Computed values

compound	space group	method	heat of formation [eV atom⁻¹]
SnSi4Se2S4	I-4m2	r2SCAN	-0.48
Pb4Cu3OsO12	R3	r2SCAN	-0.93
VNiSn half-Heusler alloy	-	r2SCAN	-0.12
CeCo3Al6	Pmma	r2SCAN	-0.43
Li2Mn(O2)3	R-3	r²SCAN+U	-1.19
Ra2GdBiO6	Fm-3m	r2SCAN	-2.58
RuPSe	P21/c	PBEsol	-0.67
Hf2TaAs2Te2	R-3m	r²SCAN+rVV10	-0.82